First-principles data

According to DFT (LDA), V₃Fe₃Co₂ [P4̄m2] ((001)-plane biaxial strain: +1%) has a volume of 11.0 Å^3/atom.
According to LAK, HfTi3Si4 [P21/m] (-0.75% uniaxial strain along [100]) has a density of states N(E) averaged over approximately E_F ± 0.4 eV of 0.334 states/eV per atom.